First-principles data

CsCuBeCl4 in I-4 by PBE → net magnetic moment μ 0.00 μB per atom
ZnCoGeS4 in I-42m by r2SCAN → net magnetic moment μ 0.00 μB per atom